{"compound": "oxygen vacancy (V_O) in the vicinity of the GeO2/Ge(001) interface", "system": "2.1 Å into the amorphous GeO2 from interface 1, total charge 0, reaction: Ge-Ge + H2O → Ge-OH + H-Ge", "method": "r2SCAN+rVV10", "remark": "one path at one site in one model; r2SCAN's zero-point terms may not suit the hybrids; not checked against measurements", "transition-state energy relative to the isolated neutral site and gas-phase H2O [eV]": 1.27}